We ran r2SCAN on Sc₂Rh₅Si (Cmmm) and found that its density is 9.04 g/cm³, its energy above competing phases is 14 meV/atom, its cohesive energy is 5.91 eV/atom and its states at Fermi level is 0.49 per eV per atom.

We ran r2SCAN+rVV10 on NaBi4Te7 (P-3m1) and found that its density is 7.14 g/cm³, its energy above competing phases is 47 meV/atom, its cohesive energy is 2.72 eV/atom and its states at Fermi level is 0.47 per eV per atom.

When Y₃Ga₃Al (C2/m) is calculated with r2SCAN, the density is 5.34 g/cm³, the energy above competing phases is 7 meV/atom, the cohesive energy is 4.22 eV/atom and the states at Fermi level is 0.40 per eV per atom.

When AgCdInSe₃ (Cc) is calculated with r2SCAN+rVV10, the density is 5.68 g/cm³, the energy above competing phases is 11 meV/atom and the cohesive energy is 3.11 eV/atom.

When Li₄TiS₄ (I4̄2m) is calculated with r2SCAN, the density is 1.83 g/cm³, the energy above competing phases is 36 meV/atom and the cohesive energy is 4.03 eV/atom.

We ran r2SCAN on FeSb₂O₆ (P4₂/mnm) and found that its density is 6.36 g/cm³, its energy above competing phases is 16 meV/atom, its cohesive energy is 4.53 eV/atom and its states at Fermi level is 0.18 per eV per atom.

We ran r2SCAN on Ca3In2O6 (Pbam) and found that its density is 5.06 g/cm³, its energy above competing phases is 55 meV/atom and its cohesive energy is 5.11 eV/atom.

When Al₈Ge (I4/mmm) is calculated with r2SCAN, the density is 3.30 g/cm³, the energy above competing phases is 68 meV/atom, the cohesive energy is 3.56 eV/atom and the states at Fermi level is 0.37 per eV per atom.

When La₇LuNb₂₄O₇₂ (P1) (no spin) is calculated with r2SCAN, the density is 5.18 g/cm³ and the cohesive energy is 6.87 eV/atom.

When SbTeSe4 (P2/m) is calculated with optB86b-vdW, the density is 5.83 g/cm³, the energy above competing phases is 35 meV/atom and the states at Fermi level is 0.36 per eV per atom.

We ran r2SCAN on TlZrTe₂ (P3̄m1) and found that its density is 7.36 g/cm³, its energy above competing phases is -7 meV/atom, its cohesive energy is 3.91 eV/atom and its states at Fermi level is 0.45 per eV per atom.

When KBaPS₄ (Pnma) is calculated with r2SCAN+rVV10, the density is 2.91 g/cm³, the energy above competing phases is -5 meV/atom and the cohesive energy is 4.12 eV/atom.

We ran r2SCAN+rVV10 on Cs2LiScCl6 (Fm-3m) and found that its density is 3.34 g/cm³, its energy above competing phases is -21 meV/atom and its cohesive energy is 3.99 eV/atom.

We ran r2SCAN on Mg₆GaGe₂ (P6̄2m) and found that its density is 3.34 g/cm³, its energy above competing phases is 81 meV/atom, its cohesive energy is 2.52 eV/atom and its states at Fermi level is 0.21 per eV per atom.

We ran r2SCAN+rVV10 on YScIn (P6₃/mmc) and found that its density is 5.39 g/cm³, its energy above competing phases is 30 meV/atom, its cohesive energy is 4.21 eV/atom and its states at Fermi level is 0.70 per eV per atom.

We ran r2SCAN on rock-salt YN and found that its density is 5.83 g/cm³, its energy above competing phases is -334 meV/atom and its cohesive energy is 6.41 eV/atom. Measurements on it find a density of 5.87 g/cm³ (cubic) and a cohesive energy of 1197 kJ/mol (heats of formation).

We ran r2SCAN on Lu₁₂Ta₃WO₂₈ (P1) and found that its density is 9.73 g/cm³, its energy above competing phases is 30 meV/atom and its cohesive energy is 7.30 eV/atom.

When Y₇HfSi₈O₂₈ (P1) is calculated with r2SCAN, the density is 4.36 g/cm³, the energy above competing phases is 48 meV/atom and the cohesive energy is 6.89 eV/atom.

We ran r2SCAN on Zr₂TaSi₂ (P4/mbm) and found that its density is 7.91 g/cm³, its energy above competing phases is -12 meV/atom, its cohesive energy is 6.62 eV/atom and its states at Fermi level is 0.35 per eV per atom.

We ran r2SCAN on Zr₂Fe₁₂P₇ (P6̄) and found that its density is 7.21 g/cm³, its energy above competing phases is 9 meV/atom, its cohesive energy is 4.89 eV/atom and its states at Fermi level is 0.26 per eV per atom.

When 12R-Ba₄CeMn₃O₁₂ is calculated with r2SCAN+U, the density is 6.19 g/cm³ and the energy above competing phases is -9 meV/atom.

We ran r2SCAN+U on Sr3MnTi2O9 (P-3m1) and found that its density is 5.32 g/cm³ and its energy above competing phases is -1 meV/atom.

We ran r2SCAN+rVV10 on IrSbTe (P2₁3) and found that its density is 11.06 g/cm³, its energy above competing phases is -100 meV/atom and its cohesive energy is 4.78 eV/atom. In the lab, it shows a density of 11.2 g/cm³ (pyrite type, 298 K, ordered, X-ray density).

When LiSc₂GaO (P4/mmm) is calculated with r2SCAN, the density is 4.08 g/cm³, the energy above competing phases is -32 meV/atom, the cohesive energy is 4.71 eV/atom and the states at Fermi level is 0.18 per eV per atom.

We ran r2SCAN+rVV10 on vulcanite CuTe (Pmmn) (no spin) and found that its density is 6.95 g/cm³, its cohesive energy is 3.37 eV/atom and its states at Fermi level is 0.354 per eV per atom. In experiments on CuTe (Pmmn), the cohesive energy is 3 eV per atom (heats of formation). In experiments on CuTe (vulcanite, Pmmn), the density is 7.1 g/cm³ (calculated from unit cell, X-ray).

We ran r2SCAN on rock-salt ScSe (Fm3̄m) and found that its density is 5.06 g/cm³, its energy above competing phases is 33 meV/atom, its cohesive energy is 5.08 eV/atom and its states at Fermi level is 0.60 per eV per atom.

We ran r2SCAN+rVV10 on Y6GaS5 (C2/m) and found that its density is 4.85 g/cm³, its energy above competing phases is 2 meV/atom, its cohesive energy is 5.78 eV/atom and its states at Fermi level is 0.33 per eV per atom.

We ran r2SCAN on Cu₁₆MnFe₇Sn₈Se₃₂ (I4̄2m) and found that its density is 5.55 g/cm³, its energy above competing phases is 25 meV/atom, its cohesive energy is 3.58 eV/atom and its states at Fermi level is 0.00 per eV per atom.

When Zr₃CoGa₃ (Cmcm) is calculated with r2SCAN, the density is 7.22 g/cm³, the energy above competing phases is 73 meV/atom, the cohesive energy is 4.90 eV/atom and the states at Fermi level is 0.54 per eV per atom.

When Ca₁₃Hg₂ (P1̄) is calculated with r2SCAN, the density is 2.62 g/cm³ and the cohesive energy is 2.01 eV/atom.

We ran r2SCAN on Sc2ZnGa5 (Pbam) and found that its density is 6.30 g/cm³, its energy above competing phases is -10 meV/atom, its cohesive energy is 3.48 eV/atom and its states at Fermi level is 0.30 per eV per atom.

We ran r2SCAN+rVV10 on NiPTe₃ (C2/m) and found that its density is 5.92 g/cm³, its energy above competing phases is 172 meV/atom and its cohesive energy is 3.23 eV/atom.